Computed values

Formula  Space group  Theory  Result
ScCo<sub>2</sub>NiC  P4/mmm, #123  DFT (r2SCAN)  magnetisation 0.64 T; spin polarisation at Fermi level -31 %
Ta<sub>5</sub>VMo<sub>6</sub>  Immm, #71  DFT (r2SCAN)  elastic constant (C11) 334 GPa; elastic constant (C12) 163 GPa; elastic constant (C13) 217 GPa; elastic constant (C22) 391 GPa; elastic constant (C23) 163 GPa; elastic constant (C33) 337 GPa
RbKMnF6  F-43m  hybrid DFT (HSE06)  sizes of the largest moments within atomic spheres (Mn) 2.53 μB
Rb<sub>2</sub>Pd(NO<sub>2</sub>)<sub>2</sub>Cl<sub>2</sub>  Cmce, #64  DFT (r2SCAN)  mean Bader basin volume (Rb) 27.7 Å³; mean Bader basin volume (Pd) 16.6 Å³; mean Bader basin volume (N) 7.7 Å³; mean Bader basin volume (Cl) 29.1 Å³; mean Bader basin volume (O) 17.2 Å³